Simulation summary

| crystal | system | functional | remark | result |
|---|---|---|---|---|
| exchange reaction MoH3Cl2(g) + SiH4(g) → MoH4Cl(g) + SiH3Cl(g) | - | ωB97M-V//ωB97X-D3(BJ) | not checked against measurements; the saddle lies below the separated products; a lower saddle may exist | enthalpy of the doublet transition state relative to the separated reactants at 298 K 61.2 kJ/mol |
| reaction of InHCl2 with H2 to form InH2Cl and HCl in the gas phase | - | r²SCAN-D4//ωB97X-D3(BJ) | the same calculation in ωB97M-V missed its lab check on activation energies | activation enthalpy at 298 K relative to the separated reactants on the singlet surface 109.3 kJ/mol |
| gas-phase oxidative addition Ru(chd)(CO)2 + HF → RuH(chd)F(CO)2 | chd: 1,3-cyclohexadiene | ωB97M-V//ωB97X-D3(BJ) | this method missed its lab check on activation energies | activation enthalpy at 298 K relative to the separated reactants on the singlet surface 76.6 kJ/mol |
| the gas-phase protolysis SiH2I2 + CH3C(O)OH → SiH2IOC(CH3)(O) + HI | - | r²SCAN-D4//ωB97X-D3(BJ) | the same calculation in ωB97M-V missed its lab check on activation energies | activation enthalpy at 298 K relative to the separated reactants on the singlet surface 35.3 kJ/mol |
| the gas-phase ligand exchange MoBr4 + SiCl4 → MoBr3Cl + SiBrCl3 | - | PW6B95-D3(BJ)//ωB97X-D3(BJ) | not checked against measurements; a lower saddle may exist | Δ‡H at 298 K (triplet PES, referenced to separated reactants) 100.9 kJ/mol |
| reaction of SiH3N(CH3)2 with CH3CH(CH3)OH to form SiH3OCH(CH3)2 and HN(CH3)2 in the gas phase | - | PW6B95-D3(BJ)//ωB97X-D3(BJ) | the same calculation in ωB97M-V missed its lab check on activation energies | activation enthalpy at 298 K relative to the separated reactants on the singlet surface 54.8 kJ/mol |
| protonolysis reaction SnCl4 + (CH3)2NNH2 → Sn(CH3N(CH3)NH)Cl3 + HCl in the gas phase | - | PBE0-D3(BJ)//ωB97X-D3(BJ) | the same calculation in ωB97M-V missed its lab check on activation energies; the saddle lies below the separated products | activation enthalpy at 298 K relative to the separated reactants on the singlet surface 39.2 kJ/mol |
| the gas-phase protolysis WCl6 + HBr → WBrCl5 + HCl | - | r²SCAN-D4//ωB97X-D3(BJ) | the same calculation in ωB97M-V missed its lab check on activation energies | activation enthalpy at 298 K relative to the separated reactants on the singlet surface 114.9 kJ/mol |
| gas-phase addition pathway from WOCl4 + HF to W(OH)Cl4F | - | CCSD(T)//ωB97X-D3(BJ) | not checked against measurements; its basis overbinds saddles with such heavy atoms, so the barrier is probably too low | activation enthalpy at 298 K relative to the separated reactants on the singlet surface 90.3 kJ/mol |
| reaction of TaH2I3 with H2 to form TaH3I2 and HI in the gas phase | - | r²SCAN-D4//ωB97X-D3(BJ) | the same calculation in ωB97M-V missed its lab check on activation energies; the saddle lies below the separated products | activation enthalpy at 298 K relative to the separated reactants on the singlet surface 143.3 kJ/mol |
| gas-phase reaction MoCp2 + SiH(OSiH3)3 → MoH(Si(OSiH3)3)Cp2 | second reactant: a molecular model of a hydride; surface modeled: silica | ωB97M-V//ωB97X-D3(BJ) | not checked against measurements; spin-contaminated | activation enthalpy at 298 K relative to the separated reactants on the singlet surface 16.4 kJ/mol |
| reaction of W(OH)F5 with H2O to form W(OH)2F4 and HF in the gas phase | - | CCSD(T)//ωB97X-D3(BJ) | the same calculation in ωB97M-V missed its lab check on activation energies; its basis overbinds saddles with such heavy atoms, so the barrier is probably too low | activation enthalpy at 298 K relative to the separated reactants on the singlet surface 55.6 kJ/mol |
| silylation channel of the gas-phase WO2Cl2 + Si2Cl6 reaction leading to WO2(SiCl3)Cl + SiCl4 | - | PW6B95-D3(BJ)//ωB97X-D3(BJ) | not checked against measurements | activation enthalpy at 298 K relative to the separated reactants on the singlet surface 205.9 kJ/mol |
| exchange reaction CrO2Cl2(g) + SiH2Cl2(g) → CrH(O)2Cl(g) + SiHCl3(g) | - | PBE0-D3(BJ)//ωB97X-D3(BJ) | not checked against measurements | activation enthalpy at 298 K relative to the separated reactants on the singlet surface 89.9 kJ/mol |
| reaction of BCl(OH)2 with H2O to form B(OH)3 and HCl in the gas phase | - | PW6B95-D3(BJ)//ωB97X-D3(BJ) | the same calculation in ωB97M-V missed its lab check on activation energies | activation enthalpy at 298 K relative to the separated reactants on the singlet surface 47.7 kJ/mol |
| gas-phase addition pathway from WOF4 + HF to W(OH)F5 | - | r²SCAN-D4//ωB97X-D3(BJ) (ωB97X-V for some structures) | not checked against measurements | activation enthalpy at 298 K relative to the separated reactants on the singlet surface 37.5 kJ/mol |
| the gas-phase protolysis MoHCp2F + HF → MoCp2F2 + H2 | - | ωB97M-V//ωB97X-D3(BJ) | this method missed its lab check on activation energies | activation enthalpy at 298 K relative to the separated reactants on the singlet surface 169.7 kJ/mol |
| exchange reaction SiH2ClCH3(g) + AlH3(g) → SiH3Cl(g) + AlH2(CH3)(g) | - | r²SCAN-D4//ωB97X-D3(BJ) | not checked against measurements | activation enthalpy at 298 K relative to the separated reactants on the singlet surface 60.8 kJ/mol |
| gas-phase protolysis MoHCp(CO)3 + N2H4 → MoH(NH2NH)(CO)3 + CpH | - | PBE0-D3(BJ)//ωB97X-D3(BJ) | the same calculation in ωB97M-V missed its lab check on activation energies; the saddle lies below the separated products | activation enthalpy at 298 K relative to the separated reactants on the singlet surface 113.4 kJ/mol |
| gas-phase protolysis Ni(CH2CHCH2)Cp + CH3CH2OH → Ni(CH3CH2O)Cp + CH3CHCH2 | - | PW6B95-D3(BJ)//ωB97X-D3(BJ) | the same calculation in ωB97M-V missed its lab check on activation energies | Δ‡H at 298 K (triplet PES, referenced to separated reactants) 58.2 kJ/mol |
| the gas-phase protolysis SiHClF2 + HF → SiHF3 + HCl | - | PBE0-D3(BJ)//ωB97X-D3(BJ) | the same calculation in ωB97M-V missed its lab check on activation energies | activation enthalpy at 298 K relative to the separated reactants on the singlet surface 91.7 kJ/mol |
| exchange reaction SiH2I2(g) + Ga(CH3)3(g) → SiHI2CH3(g) + GaH(CH3)2(g) | - | CCSD(T)//ωB97X-D3(BJ) | not checked against measurements; its basis overbinds saddles with such heavy atoms, so the barrier is probably too low | activation enthalpy at 298 K relative to the separated reactants on the singlet surface 78.2 kJ/mol |
| reaction of SiH2I2 with H2O2 to form SiHI2OOH and H2 in the gas phase | - | CCSD(T)//ωB97X-D3(BJ) | the same calculation in ωB97M-V missed its lab check on activation energies; its basis overbinds saddles with such heavy atoms, so the barrier is probably too low | activation enthalpy at 298 K relative to the separated reactants on the singlet surface 138.9 kJ/mol |
| reaction of W(NH2)2F4 with NH3 to form W(NH2)3F3 and HF in the gas phase | - | r²SCAN-D4//ωB97X-D3(BJ) | the same calculation in ωB97M-V missed its lab check on activation energies | activation enthalpy at 298 K relative to the separated reactants on the singlet surface 66.3 kJ/mol |